Simulation summary

ZnSbI in Cmcm
functional: HSE06+D3
theoretical smallest direct gap: 1.194 eV

F5 In1 Ti1 (010) in Imm2, t_film = 8.9 Å
functional: HSE12
theoretical smallest direct gap: 3.656 eV

Cs1 F2 Tl1 (001) in C2/m, t_film = 10.8 Å
functional: HSE06
theoretical smallest direct gap: 5.019 eV

C1 Ge9 (11-20) in R3m, t_film = 3.9 Å
functional: PBEsol
theoretical smallest direct gap: 0.705 eV

Bi2 Mg1 Sn1 (110) in I-42d, t_film = 7.1 Å
functional: r²SCAN
theoretical smallest direct gap: 0.441 eV

SrIn2P2 in R-3m, (11-20) surface, 8.2 Å film
functional: PBEsol
theoretical smallest direct gap: 0.507 eV

ordered GaSe0.5S0.5 in Pmn2_1, free-standing 2D crystal, 2-layer
functional: GW (G₀W₀@r2SCAN)
theoretical smallest direct gap: 3.323 eV

Cl2 Rb1 (100) in I4/mmm, t_film = 4.5 Å
functional: HSE06
theoretical smallest direct gap: 3.966 eV

Au1 Cs3 Ge4 in Pmmn
functional: HISS
theoretical smallest direct gap: 1.559 eV

As1 Bi3 Se3 (010) in P2_1/m, t_film = 4.2 Å
functional: HSE12s
theoretical smallest direct gap: 1.298 eV

Ca2 Sn1 Te3 (11-20) in P-3m1, t_film = 6.7 Å
functional: HSE06
theoretical smallest direct gap: 0.594 eV

Au1 S2 Tl1 in P4/mbm
functional: HISS+SOC
theoretical smallest direct gap: 1.658 eV
directional harmonic mean hole mass ⟨1/m_h*⟩⁻¹: 0.477 m_e

Cl1 H1 O1 Rb2 (010) in P2_1/m, t_film = 6.6 Å
functional: HSE12s
theoretical smallest direct gap: 4.416 eV

Cd2 Hg1 Se1 Te2 (010) in Cmc2_1, t_film = 3.9 Å
functional: r²SCAN
theoretical smallest direct gap: 1.779 eV

Br3 Cs1 Pd1 (110) in C2/c, t_film = 19.0 Å
functional: PBEsol
theoretical smallest direct gap: 1.005 eV

strontium phosphide (Sr3P2) in P-3m1, (10-10) face, t_film = 13.2 Å
functional: HSE06
theoretical smallest direct gap: 0.366 eV

ZrSnSe4 in P21/m, sheet, 2 layers
functional: r2SCAN+rVV10
theoretical smallest direct gap: 1.225 eV

zinc metagermanate (ZnGeO3) in Pnma, (001) face, t_film = 10.0 Å
functional: HSEsol
theoretical smallest direct gap: 3.246 eV

ordered Ca2NCl0.5I0.5 (11-20) in R-3m, t_film = 5.5 Å
functional: SOGGA
theoretical smallest direct gap: 0.650 eV

Ag1 Sc1 Se2 (10-10) in P-3m1, t_film = 10.0 Å
functional: r²SCAN
theoretical smallest direct gap: 1.069 eV

ordered Hf0.5Zr0.5S0.5Se1.5 in Cm, free-standing 2D crystal, 2-layer
functional: HSE06+D3
theoretical smallest direct gap: 1.302 eV

Au1 Cl1 Rb2 (10-10) in R-3m, t_film = 8.1 Å
functional: HSE06
theoretical smallest direct gap: 1.428 eV

S2 Sb2 Te1 in R-3m
functional: LDA (VWN)
theoretical smallest direct gap: 0.861 eV

CsBi2F7 in Cmmm, (100) surface, 10.9 Å film
functional: HSE06
theoretical smallest direct gap: 4.877 eV